Computed values

PBEsol run on AgS2 (Pa-3, cubic) finished: formation energy from the elements = -0.06 eV/atom
r²SCAN+rVV10 run on Ga2SnGeO2(BO3)2 (P21/m, monoclinic) finished: formation energy from the elements = -2.09 eV/atom
r2SCAN run on orthorhombic ruthenium diboride finished: formation energy from the elements = -0.31 eV/atom
PBE run on LiCuZnSi (F-43m, cubic) finished: formation energy from the elements = -0.11 eV/atom
r2SCAN run on silver(II) oxide (P4/mbm, tetragonal) finished: formation energy from the elements = -0.13 eV/atom; vs experimental value: AgO (P21/c): formation enthalpy = -3 kcal/mol (298 K)
r²SCAN+rVV10 run on bismuth selenobromide (Pmmn, orthorhombic) finished: formation energy from the elements = -0.58 eV/atom
r2SCAN run on Zn4BeO5 (I-4, tetragonal) finished: formation energy from the elements = -1.87 eV/atom
r2SCAN run on SrPd2In2 (I4/mmm) finished: formation energy from the elements = -0.64 eV/atom